Computed values

According to r²SCAN, KNaO2H2 (I4/mcm) has an electrons per atom (filled shells, K 3p) of 6.0, a band centre from the valence band top (filled shells, K 3p) of -11.87 eV, an electrons per atom (filled shells, O 2p) of 5.2, a band centre from the valence band top (filled shells, O 2p) of -1.40 eV, an electrons per atom (filled shells, H 1s) of 0.3 and a band centre from the valence band top (filled shells, H 1s) of -4.36 eV.
According to r2SCAN+rVV10, UK2Te3 (C2/m) has an electrons per atom (filled shells, K 3p) of 6.0, a band centre from the valence band top (filled shells, K 3p) of -13.97 eV, an electrons per atom (filled shells, U 6d) of 2.4, an electrons per atom (filled shells, U 5f) of 2.9, a band centre from the valence band top (filled shells, U 5f) of -0.67 eV and an electrons per atom (filled shells, Te 5s) of 1.7.
According to r2SCAN+rVV10, PuIn2CeSe4 (P2/m) has an electrons per atom (filled shells, Pu 6d) of 2.0, an electrons per atom (filled shells, Pu 5f) of 5.3, a band centre from the valence band top (filled shells, Pu 5f) of -1.08 eV, an electrons per atom (filled shells, Se 4p) of 4.5 and a band centre from the valence band top (filled shells, Se 4p) of -2.98 eV.
According to r²SCAN, Zn3RhY2 (Cm) has an electrons per atom (filled shells, Y 4d) of 2.4, a band centre from the Fermi level (filled shells, Y 4d) of -2.09 eV, an electrons per atom (filled shells, Rh 4d) of 8.6, a band centre from the Fermi level (filled shells, Rh 4d) of -2.25 eV, an electrons per atom (filled shells, Zn 3d) of 9.9 and a band centre from the Fermi level (filled shells, Zn 3d) of -7.32 eV.
At the r²SCAN level, Au3InGaSb (P21/m) shows an electrons per atom (filled shells, Au 5d) of 9.6, a band centre from the Fermi level (filled shells, Au 5d) of -5.10 eV, an electrons per atom (filled shells, In 5s) of 1.4, a band centre from the Fermi level (filled shells, In 5s) of -5.40 eV, an electrons per atom (filled shells, In 5p) of 2.0 and a band centre from the Fermi level (filled shells, In 5p) of -3.82 eV.
According to r²SCAN, Rh2La8C (C2/m) has an electrons per atom (filled shells, C 2p) of 3.1 and a band centre from the Fermi level (filled shells, C 2p) of -1.87 eV.
At the r²SCAN level, CsSmP4O12 (P21/c) shows an electrons per atom (filled shells, O 2p) of 5.0 and a band centre from the valence band top (filled shells, O 2p) of -2.61 eV.
According to r²SCAN, NbV7Mo4 (P-1) has an electrons per atom (filled shells, Nb 4d) of 4.4, a band centre from the Fermi level (filled shells, Nb 4d) of -1.99 eV, an electrons per atom (filled shells, V 3d) of 3.9, a band centre from the Fermi level (filled shells, V 3d) of -1.42 eV, an electrons per atom (filled shells, Mo 4d) of 5.4 and a band centre from the Fermi level (filled shells, Mo 4d) of -2.31 eV.
According to r2SCAN+rVV10, AlTlCs2As2 (Ibam) has an electrons per atom (filled shells, As 4s) of 1.6, a band centre from the valence band top (filled shells, As 4s) of -10.15 eV, an electrons per atom (filled shells, As 4p) of 4.1 and a band centre from the valence band top (filled shells, As 4p) of -2.09 eV.
At the r²SCAN level, Rh3Sm2Ge5 (Ibam) shows an electrons per atom (filled shells, Sm 5d) of 2.2, a band centre from the Fermi level (filled shells, Sm 5d) of -2.71 eV, an electrons per atom (filled shells, Rh 4d) of 8.4, a band centre from the Fermi level (filled shells, Rh 4d) of -2.97 eV, an electrons per atom (filled shells, Ge 4s) of 1.3 and a band centre from the Fermi level (filled shells, Ge 4s) of -9.10 eV.
At the r²SCAN level, GaY5Si2 (I4/mcm) shows an electrons per atom (filled shells, Si 3p) of 3.1 and a band centre from the Fermi level (filled shells, Si 3p) of -2.51 eV.
According to r2SCAN+rVV10, LuHCl (R-3m) has an electrons per atom (filled shells, Cl 3p) of 5.3 and a band centre from the Fermi level (filled shells, Cl 3p) of -6.80 eV.